First-principles data

* S1 Se2 Te1 Zn4 in No. 121: Stillinger-Weber (force field) vt (polycrystal) 2.560 km/s, elastic Debye temperature θD 297.4 K
* Mg2 Na4 S1 Se3 in No. 42: MACE-MPA-0 (machine-learned potential) vt (polycrystal) 2.208 km/s, elastic Debye temperature θD 241.5 K
* Hf1 O10 Sc2 Y2 Zr1 in No. 8: SevenNet-0 (machine-learned potential) vt (polycrystal) 3.253 km/s, elastic Debye temperature θD 442.3 K
* Ba1 N4 Si2 Sr1 in No. 36: PET-MAD-S 1.6 (machine-learned potential) vt (polycrystal) 2.559 km/s, elastic Debye temperature θD 351.6 K
* zirconium orthogermanate in No. 14: DFT-PBEsol vt (polycrystal) 4.303 km/s, elastic Debye temperature θD 658.8 K
* Y4Ni3PtSb4 in P-43m: SevenNet-l3i5 (machine-learned potential) vt (polycrystal) 2.134 km/s, elastic Debye temperature θD 254.2 K
* Al1 N4 Sc2 Y1 in No. 12: DFT-PBE vt (polycrystal) 5.168 km/s, elastic Debye temperature θD 750.4 K
* Co5 Ti1 in No. 155: PET-OMat-S (machine-learned potential) vt (polycrystal) 2.921 km/s, elastic Debye temperature θD 432.8 K
* Cd2 Hg1 S6 Zn3 in No. 1: Stillinger-Weber (force field) vt (polycrystal) 2.381 km/s, elastic Debye temperature θD 282.2 K
* F6 K5 Rb1 in No. 12: PET-MAD-S 1.6+D3(BJ) (machine-learned potential) vt (polycrystal) 2.660 km/s, elastic Debye temperature θD 329.9 K
* Bi2 Ge4 Nb1 Sb2 Ta3 in No. 107: PET-OMat-S (machine-learned potential) vt (polycrystal) 2.526 km/s, elastic Debye temperature θD 307.3 K
* Hg3 S2 Se3 Te1 Zn3 in No. 157: Stillinger-Weber (force field) vt (polycrystal) 1.937 km/s, elastic Debye temperature θD 220.6 K
* Sc3InGa2N6 in P2/m: PET-MAD-S 1.6 (machine-learned potential) vt (polycrystal) 4.564 km/s, elastic Debye temperature θD 680.1 K
* Ag1 Cu2 Pt1 in No. 25: DFT-PBEsol vt (polycrystal) 1.842 km/s, elastic Debye temperature θD 258.9 K
* Ge3 Si1 Ti2 V2 in No. 42: PET-OMat-S (machine-learned potential) vt (polycrystal) 3.106 km/s, elastic Debye temperature θD 418.3 K
* Ag3 Hg3 Sc1 Zr1 in No. 6: MACE-MPA-0 (machine-learned potential) vt (polycrystal) 1.492 km/s, elastic Debye temperature θD 182.5 K